PdAl4F15 [C2] / DFT (r2SCAN) / shear modulus μ: 54 GPa / Young's modulus (Y): 119 GPa
Co7Ge2 [P21/m] / DFT (r2SCAN) / shear modulus μ: 67 GPa / Young's modulus (Y): 179 GPa
Ba<sub>5</sub>KNb<sub>8</sub>O<sub>26</sub>Rb [#123] / DFT (r2SCAN) / shear modulus μ: 25 GPa / Young's modulus (Y): 66 GPa
Ta<sub>2</sub>Th [#194] / DFT (r2SCAN) / shear modulus μ: 52 GPa / Young's modulus (Y): 137 GPa
Ge<sub>5</sub>La<sub>2</sub>Th<sub>3</sub> [#166] / DFT (r2SCAN) / shear modulus μ: 33 GPa / Young's modulus (Y): 86 GPa
CdP2O6N2H6 [P3] / r2SCAN+D4 / shear modulus μ: 23 GPa / Young's modulus (Y): 59 GPa
Cd<sub>2</sub>F<sub>5</sub>H<sub>4</sub>N [#59] / r2SCAN+rVV10 / shear modulus μ: 24 GPa / Young's modulus (Y): 66 GPa
ordered Ta<sub>1.5</sub>Nb<sub>0.5</sub>Si [#65] / DFT (r2SCAN) / shear modulus μ: 120 GPa / Young's modulus (Y): 305 GPa